crystal, space group, theory, volume per atom [A^3/atom]
tetragonal Mn7SiSb2, I4mm, DFT (r2SCAN), 16.3
orthorhombic Zr2SiSe, Cmcm, DFT (r2SCAN), 19.0